crystal  case  functional  final length of the As-Si bond formed in the reaction [Å]
Cl-saturated Si(001)-(2×1) surface  reaction AsH3(g) + Cl* → AsH2* + HCl(g) (exchange with a surface group; the two bonds swap partners) at a surface Si atom, 2.36 nm² cell  r2SCAN+rVV10  2.38